Computed values

A Zn atom (neighbours O at 1.94, 1.97, 2.03 and 2.15 Å; nearest metal Zn at 2.72 Å; 3.2 Å from the defect) at an O vacancy (charge +2; the missing O was bonded to 4 Zn; nearest metals Zn at 2.2 Å, Zn at 2.6 Å, Zn at 3.0 Å, Ga at 3.1 Å and Zn at 3.2 Å) in amorphous Ga-Zn-O with Ga:Zn = 1:2 was studied in r²SCAN (remark: not checked against measurements; a learned potential made the glass; without the cell's charged background, about 0.2 eV higher per unit of positive charge; with the core hole its sign may differ), where its initial-state ΔBE(Zn 1s) vs. the Zn mean in the defect-free film equals 0.12 eV and its Zn 1s binding energy shift without final-state effects, relative to the same atom in the absence of the defect equals -0.58 eV.